formula, case, method, remark, result
Si(110) slab with H atoms on the remaining surface sites, "band of the antisymmetric Si-H stretch of SiH3 bonded to Ge (2 modes per cell) at the reacting site after the step Si2H6(g) → SiH3* + SiH3* (at two bonded surface atoms (bare Ge and bare Ge)), 1.3 nm² cell", r2SCAN+rVV10, the product may have lower forms, average length of the stretching bonds 1.486 Å; longitudinal Cartesian force constant between the bonded atoms 16.5 eV/Å²
α-cristobalite SiO2(101) with 4.9 single silanols per nm², "band of the O-H stretch of OH bonded to Si (3 modes per cell) at the reacting site before the step O-H* + SiPh(OMe)3 → O-SiPh(OMe)2* + MeOH, 1.6 nm² cell", PBEsol, -, average length of the stretching bonds 0.979 Å